First-principles data

tetragonal In₄As₃Te(001) slab in I4̄2m, #121, 2 In termination above 2 As / r2SCAN+rVV10 / work function φ: 4.6 eV
orthorhombic Eu₂AuGe₃(010) slab in Fmmm, #69, AuGe₃ termination above 2 Eu / r2SCAN meta-GGA / work function φ: 4.9 eV
triclinic MgV₄O₁₀·4H₂O(100) slab in P1̄, #2, O termination above H, from the bulk band edges / HSE06 hybrid DFT / ionization potential (IP): 7.6 eV
orthoferrite TmFeO₃(121) slab, O termination above 2 O, O and O / r2SCAN+U / surface energy: 1.4 J/m2
tetragonal YFe₄Ge₂(100) slab in P4₂/mnm, #136, Ge termination above Fe / r2SCAN meta-GGA / scalar surface stress ½ Tr f (positive if tensile): 0.5 N/m
SnB2O3F2 in P31m, S on F's site, in the growth that favours it most / r2SCAN+rVV10 with HSE06 band edges (remark: further charges may be stable) / formation energy (EF = Eg/2): 1.63 eV
litharge (lead(II) oxide), (103) slab, Pb termination above O, from the bulk band edges / HSE06 hybrid DFT / conduction band minimum below the vacuum level: 3.0 eV
orthorhombic Ba₂VN₃(001) slab in Cmce, #64, N termination above Ba / r2SCAN meta-GGA / scalar surface stress ½ Tr f (positive if tensile): 1.3 N/m
monoclinic La₄N₂Se₃ in C2/c, #15, Mn substitutional on La, 8f site, fractional coordinates 0.16, 0.42, 0.57 / r2SCAN+rVV10 with HSE06 band edges (remark: further charges may be stable) / spectral width of the emission at room temperature (e⁻ capture, initial q = 0): 0.50 eV
KAgSe in P4/nmm, (110) surface, ending in half a plane of Ag over KSe / r2SCAN+rVV10 / surface energy: 0.4 J/m2
monoclinic ErMoO₄Cl in C2/m, #12, O vacancy, 4i site at (0.46, 0, 0.2) / HSE06 hybrid DFT (remark: further charges may be stable; 4f levels left out) / double donor level (2+/+) above Ev: 2.22 eV / double donor level (2+/+) below Ec: 1.54 eV / donor level (+/0) above Ev: 3.28 eV / donor level (+/0) below Ec: 0.47 eV
tetragonal Ir₃Ge(001) slab in I4/mcm, #140, IrGe termination above 2 Ir / r2SCAN meta-GGA / work function φ: 4.5 eV
monoclinic Cu₂MgSiSe₃S in Cm, #8, P substitutional on Si / r2SCAN with HSE06 band edges / emission FWHM at room temperature for hole capture in charge state 0: 0.29 eV
Sr2Hf3O8 in C2/m, Nb on Hf's site, site 4h at 0 0.26 0.5 / r2SCAN with HSE06 band edges / unpaired electron number in the q = +1 state: 0.00 / unpaired electron number in the q = 0 state: 1 / unpaired electron number in the q = -1 state: 2 / unpaired electron number in the q = -2 state: 3
tetragonal CrFe₆Ge(101) slab in P4/mmm, #123, half a plane of Fe termination above CrGe / r2SCAN meta-GGA / work function φ: 4.3 eV
tetragonal BaGaAlTe₄ in P4/nbm, #125, Te vacancy, in the growth limit that most favours this defect / r2SCAN+rVV10 with HSE06 band edges (remark: further charges may be stable) / defect formation energy at the valence band maximum (q = +2): 0.51 eV / defect formation energy at the valence band maximum (q = +1): 1.12 eV / defect formation energy at the valence band maximum (q = 0): 1.91 eV
rhombohedral LiFe₆Ge₄(101̄1) slab in R3̄m, #166, Li termination above FeGe and, on the other side, FeGe termination above Ge / r2SCAN meta-GGA / average surface formation energy: 1.32 J/m2 / average tensile surface stress (τ11 + τ22)/2: 2.1 N/m
zinc blende gallium arsenide, H interstitial defect adjacent to a Se substitutional on As / r2SCAN meta-GGA / pair binding energy for Se_As⁺ + Hᵢ⁺ -> (Se_As–Hᵢ)²⁺ (> 0 is attractive): -0.37 eV / pair binding energy for Se_As⁺ + Hᵢ⁻ -> (Se_As–Hᵢ)⁰ (> 0 is attractive): 0.78 eV
hexagonal CePt₂B(0001) slab in P6₂22, #180, B termination above CePt₂ and, on the other side, CePt₂ termination above B / r2SCAN meta-GGA / average surface formation energy: 1.54 J/m2 / average tensile surface stress (τ11 + τ22)/2: 0.7 N/m
CuC2S2O6F6 in P-1, (100) surface, ending in CS over OF / r2SCAN+rVV10 / surface energy: 0.1 J/m2
hexagonal Mo₁₅S₁₉(101̄1) slab in P6₃/m, #176, S (out of MoS₃) termination above S (out of 3 S), Mo, S (out of 3 S), Mo, Mo, half a plane of S and 2 S / r2SCAN meta-GGA / work function φ: 5.5 eV
V₀.₂₅Ta₁.₇₅O₅ in C2/c, #15, randomly substituted solid solution / r2SCAN meta-GGA / atomic volume: 12 A^3/atom
orthorhombic strontium titanate in Imma, #74, Ti vacancy / r2SCAN with HSE06 band edges (remark: further charges may be stable; By its imaginary polar vibration the perfect crystal would distort at 0 K, and these numbers are for the undistorted form) / zero-phonon line for electron capture in charge state +1: 2.29 eV / lattice reorganization energy λ (e⁻ capture, initial q = +1): 1.11 eV / average vibrational quantum for electron capture by a centre of charge +1: 95 meV / lower bound on the HR factor for electron capture at charge +1: 11.7 / classical CC-diagram barrier to nonradiative electron trapping by a defect of charge +1: 0.32 eV / luminescence band maximum for radiative capture of an electron by the defect with charge +1: 1.18 eV
SrLaRh4 in F-43m, (110) surface, ending in half a plane of Rh over SrLaRh2 / r2SCAN meta-GGA / scalar surface stress ½ Tr f (positive if tensile): 1.2 N/m
monoclinic Pb₃GeO₅ in P2₁, #4, O interstitial / r2SCAN with HSE06 band edges (remark: further charges may be stable) / unpaired electron number in the q = +2 state: 0.00 / unpaired electron number in the q = +1 state: 1 / unpaired electron number in the q = 0 state: 0.00 / unpaired electron number in the q = -2 state: 0.00
spurrite (Ca₅Si₂O₈(CO₃)), N substitutional on O, on the 4e position, fractional coordinates 0.26, 0.7, 0.21 / r2SCAN with HSE06 band edges (remark: further charges may be stable) / spectral width of the emission at room temperature (e⁻ capture, initial q = 0): 0.88 eV
anatase TiO2 in I41/amd, N on O's site next to N on O's site / r2SCAN meta-GGA (remark: N_O–N_O(+6) may not be converged; a level of N_O–N_O may be missing) / metastable transition level (7+/6+) above Ev: -0.21 eV / metastable transition level (6+/5+) above Ev: 1.05 eV
orthorhombic SrCuV₂O₇(101) slab in Pnma, #62, 2 O termination above Cu (out of CuV), V (out of CuV), 2 O and 2 O / r2SCAN meta-GGA / local magnetic moment of the topmost Cu atoms: 0.59 μB
tetragonal SrAu₄Al₈Si(001) slab in P4mm, #99, Sr termination above Si / r2SCAN meta-GGA / work function φ: 2.0 eV
tetragonal Sc₂MoO₆(110) slab in P4₂/mnm, #136, O termination above 2 O, from the bulk band edges / r2SCAN meta-GGA / ionization potential (IP): 7.4 eV
perovskite strontium germanate / r2SCAN meta-GGA / formation energy per atom: -2.4 eV per atom
triclinic C₁₁H₁₆Cl₃N₅Pd in P1̄, #2, O substitutional on Cl, 2i site at (0.05, 0.89, 0.79) / r2SCAN+rVV10 with HSE06 band edges / unpaired electron number in the q = 0 state: 1 / unpaired electron number in the q = -1 state: 0.00